Computed values

## rhombohedral Bi3O3S (space group R-3, #148)
r²SCAN+rVV10 results
ΔHf: -0.98 eV atom⁻¹

## trigonal TiNiTeO6 (space group P-31c, #163)
r²SCAN+U results
incompressibility: 150 GPa

## orthorhombic Ga5Pd2Sr (space group Immm, #71)
r2SCAN meta-GGA results
incompressibility: 79 GPa

## 1T'-TaTe2 (space group C2/m), (20-1) surface
r²SCAN+rVV10 results
work function Φ: 4.93 eV

## tetragonal TlPd5Se (space group P4/mmm, #123)
r2SCAN meta-GGA results
shear modulus of elasticity: 35 GPa
E: 98 GPa

## mullite-type Mn2YO5
r²SCAN+U results
ΔHf: -2.67 eV atom⁻¹

## rhombohedral TaSc3N4 (space group R-3m, #166)
r2SCAN meta-GGA results
atomic volume: 11.1 Å3/atom

## Dy2MnIr3 (space group P63/mmc), (10-10) surface
r2SCAN meta-GGA results
specific surface energy: 2.04 J m⁻²

## BeZnGe2As4 (space group I-42m)
r²SCAN+rVV10 results
magnetic moment per atom: 0.00 μ_B/atom

## trigonal TiLaSbO6 (space group P312, #149)
r2SCAN meta-GGA results
IIR of the most intense line: 2519 km/mol per formula unit
volume-normalized sum of all IR mode intensities: 79.61 km/mol per Å³
strongest IR peak intensity normalized to the sum of all IR intensities: 26 %
highest Γ-point phonon frequency without LO–TO splitting: 680 cm-1

## Ag3TaSe4 (space group P-43m)
DD-RSH-CAM with spin-orbit coupling results
offset of the lowest direct gap above the band gap calculated with DD-RSH-CAM: 0.48 eV

## cubic SnGd3O (space group Pm-3m, #221), (310) slab
r²SCAN+rVV10 results
work function Φ: 3.18 eV

## orthorhombic TaMg2N3 (space group Cmc2_1, #36)
r²SCANh results
atomic volume: 13.1 Å3/atom

## Pt5Cu3 (space group R-3m), interstitial C
r2SCAN meta-GGA results
change in total cell magnetisation on addition of one carbon atom: 0.00 μB

## tetragonal In2Ba3O5Te (space group P4/mmm, #123)
HSE06 hybrid DFT results
theoretical smallest direct gap: 0.70 eV
theoretical Eg (with SOC): 0.42 eV

## LaAsS (space group Pnma)
r²SCAN+rVV10 results
magnetic moment per atom: 0.00 μ_B/atom

## cubic HfO2, (111) slab
r2SCAN meta-GGA results
ionization potential: 7.15 eV

## triclinic Pt7GeS8O32 (space group P-1, #2)
HSEsol results
ΔHf: -1.05 eV atom⁻¹

## rhombohedral Al7GaCu8O16 (space group R-3m, #166), (01-18) slab
r2SCAN meta-GGA results
specific surface energy: 1.74 J m⁻²

## C14 Laves phase Tc2Zr, (0001) slab
GGA-PBEsol results
work function Φ: 3.18 eV

## triclinic WYN2 (space group P-1, #2), (02-1) slab
r2SCAN meta-GGA results
work function Φ: 2.21 eV

## triclinic TaMnO4 (space group P-1, #2)
r²SCAN+U results
highest magnetic moment on any atom: 3.33 μB
Js: 0.00 T
FM stabilisation energy against the most favourable competing order: -15 meV per magnetic atom

## tetragonal Al2Pd2La (space group P4/nmm, #129), (103) slab
r2SCAN meta-GGA results
work function Φ: 3.76 eV

## monoclinic TiZr2C2 (space group C2/m, #12), (010) slab
r2SCAN meta-GGA results
specific surface energy: 1.70 J m⁻²

## hexagonal Ta5N6 (space group P6_3/mcm, #193)
r2SCAN meta-GGA results
shear modulus of elasticity: 179 GPa
E: 449 GPa

## NiAs-type PtSn (space group P63/mmc)
r2SCAN meta-GGA results
ΔHf: -0.61 eV atom⁻¹
measured: formation enthalpy = -117 kJ/mol, or -0.607 eV/atom (NiAs type, 298 K)

## Ba2MnTiO6 (space group R-3m), (01-18) surface
r²SCAN+U results
Ead of H2O on a metal(loid) cation: -0.78 eV
Ead of NH3 on a metal(loid) cation: -0.66 eV
ΔΔE_ads(H2O − NH3) at a metal/metalloid ion site: -0.12 eV

## VCr (space group Pm-3m), (111) surface, no spin
GGA-PBEsol results
work function Φ: 4.11 eV

## 2H-SiC (space group P6_3mc, #186), (10-10) slab
r2SCAN meta-GGA results
ionization potential: 5.75 eV
measured: SiC (phase not stated): ionisation energy = 6.5 eV (approximate value)

## alpha-ZrNI (space group Pmmn, #59)
r²SCAN+rVV10 results
ΔHf: -1.67 eV atom⁻¹

## triclinic Al8FeBe7Si8N24 (space group P1, #1)
r2SCAN meta-GGA results
shear modulus of elasticity: 145 GPa
E: 357 GPa

## monoclinic SnCdAg2Te3S (space group Cm, #8), interstitial N
the study of a defect (r²SCAN+rVV10, against HSE06's band edges) results
defect formation energy E_f (EF at midgap, most favorable chemical potentials): 3.59 eV
interstitial formation energy at mid-gap (elemental reference): 2.56 eV